LAK with a full core hole on r²SCAN geometries gives an O atom (neighbours Ga at 1.83 Å (which has 5 O), In at 2.10 Å (5 O), In at 2.16 Å (4 O); 3.34 Å from the defect) at an O vacancy (charge 0; the missing O was bonded to 3 In and 1 Zn; nearest metals In at 1.7 Å, In at 1.8 Å, In at 2.7 Å, Zn at 2.7 Å and In at 3.6 Å) in In-Ga-Zn oxide (amorphous, 5:1:3 metal atomic ratio) (smeared by 1 eV, energy axis anchored to the peak position measured for ZnO) (remark: such values missed their lab check; a learned potential made the glass) an onset of the O K-edge absorption (where the cross-section reaches 0.25 Mb) of 531.63 eV, a centroid of the O K-edge absorption (over 528 to 548 eV) of 538.43 eV, a peak energy of the O K-edge absorption (1st of 3 peaks) of 535.3 eV, a peak energy of the O K-edge absorption (2nd of 3 peaks) of 538.4 eV and a peak energy of the O K-edge absorption (3rd of 3 peaks) of 544.9 eV.
r²SCAN+rVV10 gives rs-MgO (16-f.u. supercell, 2 Mg replaced with Ca) (one quasi-random realization, no residual stress) (remark: not checked against measurements) an energy relative to 0.875 rock-salt MgO + 0.125 rock-salt CaO of 109.6 meV per formula unit.
r²SCAN with HSE06 band edges + a polaron self-interaction correction predicts that interstitial B (B_i) in rutile TiO2 (space group P4_2/mnm) (dopant-favourable growth limit, μ_B − μ_B(elemental) = -0.83 eV) (remark: a lower state may be missing; not checked against measurements) has a formation energy with Fermi level at valence band top (charge +2) of -5.63 eV.
transition-state theory with Eckart tunneling on ωB97M-V//ωB97X-D3(BJ) predicts that the gas-phase ligand exchange Nb((CH3)3CN)(N(CH3)2)3 + SiH2Cl2 → Nb((CH3)3CN)(N(CH3)2)2Cl + SiH2ClN(CH3)2 (remark: not checked against measurements; overstated, as the saddle lies below the reactants) has a log10 of the reaction probability per collision (100 °C, high-pressure limit) of -6.5, a log10 of the reaction probability per collision (200 °C, high-pressure limit) of -6.6, a log10 of the reaction probability per collision (300 °C, high-pressure limit) of -6.6 and a log10 of the reaction probability per collision (400 °C, high-pressure limit) of -6.6.
HISS predicts that a-In-Ga-Zn-O (In:Ga:Zn = 10:1:1) containing an O_i defect (site hosting a peroxo group at defect charge 0, one O having In neighbors at 2.23 and 2.25 Å, its partner Zn at 1.97 Å and In at 2.26 and 2.41 Å) (remark: a learned potential made the glass; not checked against measurements, and a related check on crystals missed; a single hole may be bound too weakly; one site in one model) has an effective correlation energy U of -0.57 eV.
PBEsol gives the perovskite polymorph of BaTiO3 (biaxially strained (111) film, ε = -2%, space group R3m, pseudo-cubic frame with a ≤ b ≤ c) (remark: not checked against measurements) a mean polar displacement of Ti along a of 0.082 Å, a mean polar displacement of Ti along b of 0.082 Å and a mean polar displacement of Ti along c of 0.082 Å.
RPBE predicts that the coincidence interface of Rh(111) with Ti(0001) (16:13 surface unit cells, twist angle 13.9°, in-plane strain in Ti of 1.6% and 1.6%) (remark: the same calculation in r2SCAN missed its lab check; an idealized interface; its electronic or magnetic state is unsure) has a work of adhesion of 4.70 J/m².
LC-ωPBE-D3(BJ)/SMD//B3LYP-D4 predicts that the aqueous cleavage of the Si-O bond of Si(OH)2F-OSiH3 (a cluster model of SiO2) by NH2OH (by its O) (3 further explicit waters, etchant at 1 mol/L, associative path) (remark: this method missed its lab check; the change with temperature is unreliable) has a log10 of the Eyring rate per bond in s⁻¹ (80 °C, 1 mol/L of etchant) of -0.7.
rev-vdW-DF2//r²SCAN+rVV10 gives adsorbed SiH2Cl2 on clean GaN(10-10) (coverage 1.01 per nm², reacted: split into SiH2Cl (on Ga and N) and Cl (on Ga), 1 Si-Cl bond opened) (remark: not checked against measurements; other products may be lower) a reactive adsorption energy from the gas (negative if exothermic) of -2.95 eV.
LAK + Boltzmann transport with a constant relaxation time gives hexagonal Lu8Te (space group P-62m) (after r2SCAN structural relaxation) (remark: the same calculation in r2SCAN missed its lab check on Hall coefficients for a constant mean free path; a component's sign depends on the scattering that is assumed; so anisotropic that a polycrystal's value can lie far from the mean) an ordinary weak-field Hall coefficient at 295 K (negative if electron-like) (field along a) of -3.77 ×10⁻¹⁰ m³/C, an ordinary weak-field Hall coefficient at 295 K (negative if electron-like) (field along c) of -43.1 ×10⁻¹⁰ m³/C and an ordinary weak-field Hall coefficient at 295 K (negative if electron-like) (averaged over directions) of -16.9 ×10⁻¹⁰ m³/C.
r²SCAN gives nitrogen incorporated in place of oxygen in an amorphous In-Zn-O network (In-to-Zn ratio of 1 to 1) (charge +1, as N bonded to an O, with O bonded to Zn at 2.07 Å, Zn at 2.07 Å, Zn at 2.26 Å, and N bonded to Zn at 1.92 Å, Zn at 1.95 Å, In at 2.18 Å) (remark: a learned potential made the glass) a O-N bond length of 1.551 Å, a highest harmonic wavenumber of the defect's atoms, with the host held of 726 cm-1, a Bader charge of that O of -0.86 e and a Bader charge of that N of -0.88 e.
HSE06 on r²SCAN geometries gives an O atom (bonded to 1 In, 1 Ga and 2 Zn at 1.90 to 2.17 Å) in In-Ga-Zn oxide (amorphous, 3:1:2 metal atomic ratio) (sample 2, generated by quenching, no defect introduced) (remark: such values missed their lab check; a learned potential made the glass) a quadrupole coupling C_Q of ¹⁷O of -3.10 MHz.
rev-vdW-DF2//r²SCAN+rVV10 gives the N2 adsorption complex on OH-covered amorphous Al2O3, with 7.2 OH groups/nm² (adsorbed without dissociation, 0.90/nm²) (remark: not checked against measurements; one small patch, and a learned potential made the glass; the surface is metastable, as it has a lower form) an adsorption energy (negative if bound) of -0.18 eV.
RPBE on rescaled rev-vdW-DF2 geometries gives indiffusion of atomic fluorine at the aluminum/rhodium-terminated RhAl(110) surface (1.3 F atoms/nm², from its most stable site on the surface to that 2.15 to 4.3 Å deep) (remark: not checked against measurements; has an imaginary mode, so a lower structure may lie near) an overall barrier (without zero-point energy) of 5.04 eV.
r²SCAN-D4/SMD//B3LYP-D4 with 12 explicit outer waters predicts that the aqueous equilibrium [TaF2(OH)4]⁻ ⇌ [TaOF2(OH)3]²⁻ + H⁺ (remark: the same calculation in ωB97M-V/SMD missed its lab check; the method's mean absolute error on like measurements is 2.6 log units) has a pKa at 25 °C of 4.7.
r²SCAN predicts that Al on Si's site next to interstitial Cu in diamond cubic Si (space group Fd-3m) (charge 0, C3v symmetry, atom: the defect's Al, with 4 Si and 1 Cu as neighbours) has an on-site force constant (stiffest axis, with all other atoms held) of 19.0 eV/Å², an on-site force constant (middle axis, with all other atoms held) of 7.93 eV/Å² and an on-site force constant (softest axis, with all other atoms held) of 7.66 eV/Å².